Calculated properties

isolated slab with 6 metal-atom layers built from bulk ferroelectric Pca21 HfO2 in the (001) orientation, polarization along c, 1×2 surface cell, positive and negative polar surfaces bearing 2 OH⁻ and 2 H⁺ respectively, Sc-doped (2 on Hf sites, with 1 O vacancy, per 52 Å² cell), dopants in the surface cation layer on the negative side | r2SCAN+rVV10 (remark: not checked against measurements) | mean Δ bond vector, doped vs undoped, cation layer 1 from the positive end of the polarization: 0.00 Å | mean Δ bond vector, doped vs undoped, cation layer 2 from the positive end of the polarization: 0.01 Å | mean Δ bond vector, doped vs undoped, cation layer 3 from the positive end of the polarization: 0.02 Å | mean Δ bond vector, doped vs undoped, cation layer 4 from the positive end of the polarization: 0.06 Å | mean Δ bond vector, doped vs undoped, cation layer 5 from the positive end of the polarization: 0.23 Å | mean Δ bond vector, doped vs undoped, cation layer 6 from the positive end of the polarization: 0.74 Å
isolated slab with 6 metal-atom layers built from bulk ferroelectric Pca21 HfO2 in the (100) orientation, polarization along c, 1×2 supercell, unpassivated, 1 Zr on Hf sites per 51 Å², in the central layers | r2SCAN+rVV10 (remark: not checked against measurements) | average change in bond vectors upon doping, cation layer 1 counted inward from the surface, mean over both sides: 0.01 Å | average change in bond vectors upon doping, cation layer 2 counted inward from the surface, mean over both sides: 0.01 Å | average change in bond vectors upon doping, cation layer 3 counted inward from the surface, mean over both sides: 0.01 Å